When Ta-site Nb in N3 Ta2 W1 [No. 157] (on 1 of 12 sublattice sites) is calculated with TASK (remark: doubtful: the cell's symmetry or starting geometry may have kept it from a lower structure), the average DOS within approximately ±0.4 eV of the Fermi level is 0.447 states/eV per atom.
When a neutral Ba vacancy defect (14-fold site) in Ba5 Bi1 Pd2 [No. 69] (32-atom supercell) is calculated with vdW-DF3-opt2 (remark: doubtful: the average over energy may be far from the value at the Fermi level itself, and can even change the other way), the average DOS within approximately ±0.4 eV of the Fermi level is 0.816 states/eV per atom.
We ran PBEsol on Li substituting for Ti in Ti2C [I41/amd] (1 in 16) and found that its average DOS within approximately ±0.4 eV of the Fermi level is 0.632 states/eV per atom.
We ran AM05 on Sr substituting for Bi in La2BiO2 [I4/mmm] (1 in 5) and found that its average DOS within approximately ±0.4 eV of the Fermi level is 0.093 states/eV per atom.
We ran SG4 on a neutral Ni vacancy defect (11-fold site) in Hf1 Ni6 Si4 [No. 187] (33-atom supercell) (remark: doubtful: the average over energy may be far from the value at the Fermi level itself, and can even change the other way) and found that its average DOS within approximately ±0.4 eV of the Fermi level is 0.494 states/eV per atom.
We ran r²SCAN on Cl6 K1 Re1 [No. 225] and found that its average DOS within approximately ±0.4 eV of the Fermi level is 0.512 states/eV per atom, its spin polarization near the Fermi level is 99.95 % and its largest atomic spin magnetic moment is 1.654 Bohr magnetons.
We ran HSE06 on Co-site Mn (next to 5 Co and 8 Fe) in Co4 Fe6 Ni1 Pd1 [No. 99] (25% Mn doping) and found that its average DOS within approximately ±0.4 eV of the Fermi level is 0.327 states/eV per atom, its spin polarization near the Fermi level is -32.19 %, its net μ$_{spin}$ per cell is 29.53 Bohr magnetons and its largest atomic spin magnetic moment is 3.876 Bohr magnetons.
When a neutral interstitial N atom in Ir3 W2 Zn1 [No. 123] (24-atom supercell) is calculated with optPBE-vdW, the average DOS within approximately ±0.4 eV of the Fermi level is 0.466 states/eV per atom.